With PBEsol on r²SCAN geometries, we obtain for a recoiling N atom in GaN (P63mc) (wurtzite structure, bonded to 4 Ga, 192-atom cell at 0 K, kicked along [0.11 0.08 -0.19 -1], 10° from pointing at a bonded neighbour, on a line that passes 0.3 Å from the Ga atom 1.9 Å ahead, one trajectory after a recoil of 32.6 eV) (remark: not checked against measurements) a stored energy of the relaxed damage of 7.40 eV. Calculations on a struck O lattice atom in silicon dioxide (SiO2) (α-quartz lattice, CN = 2 (Si), N_atoms = 180, T = 0 K, angle of recoil to one of the atom's bond axes (toward that neighbor) ≈ 3°, to an outward bond vector = 3°, to the c axis = 71°, impact parameter b = 0.1 Å for Si at 1.6 Å along the recoil direction, E_PKA = 51.4 eV, single run) with HSE06 on r²SCAN geometries (remark: not checked against measurements) yield a stored energy of the relaxed damage of 19.19 eV. With RPBE on r²SCAN geometries, we obtain for a recoiling Si atom in Si2N2O (sinoite structure, axes c < b < a, bonded to 3 N and 1 O, 200-atom cell at 0 K, kicked about 3° off [001], 12° from pointing at a bonded neighbour, on a line that passes 0.2 Å from the Si atom 4.8 Å ahead, one trajectory after a recoil of 22.6 eV) (remark: not checked against measurements) a stored energy of the relaxed damage of 7.99 eV. With r²SCAN molecular dynamics, we obtain for a recoiling Sb atom in GaSb (F-43m) (bonded to 4 Ga, 144-atom cell at 0 K, kicked along [1 0.08 0.09], 55° from pointing at a bonded neighbour, on a line that passes 1.6 Å from the Ga atom 4.8 Å ahead) (remark: not checked against measurements; the atoms were still rearranging at a trajectory's end) a stored defect energy after relaxation (13.1 eV PKA) of 1.40 eV. Calculations on a struck Ga lattice atom in InGaAs2 (CuAu-ordered zinc blende, PKA bonded to 4 As, 144-atom supercell, 0 K, recoil ≈3° off [001], 55° from the nearest bond direction, impact parameter 1.9 Å to the As atom 4.6 Å ahead, single trajectory at E_PKA = 14.3 eV) with PBEsol on r²SCAN geometries (remark: not checked against measurements) yield a stored energy of the relaxed damage of 4.25 eV. Calculations on a recoiling O atom in InGaZnO4 (layered, Ga/Zn-ordered structure, axes b < a < c, bonded to 2 Ga and 2 Zn, 182-atom cell at 0 K, kicked along [0.54 1 0.46], 52° from pointing at a bonded neighbour, on a line that passes 1.1 Å from the In atom 4.6 Å ahead, one trajectory after a recoil of 14.3 eV) with r2SCAN (remark: not checked against measurements) yield a stored energy of the relaxed damage of 5.73 eV. Calculations on a struck S lattice atom in tungsten disulphide (WS2) (2H polytype, bonded to 3 W, 150-atom supercell at 0 K, r2SCAN+rVV10 lattice, recoil along [0.7 0.3 -1 0.48], 31° off a bond direction, passing 0.8 Å from the S atom 4.4 Å ahead, single trajectory at 56.3 eV recoil) with RPBE on r²SCAN geometries (remark: not checked against measurements) yield a stored energy of the relaxed damage of 6.36 eV.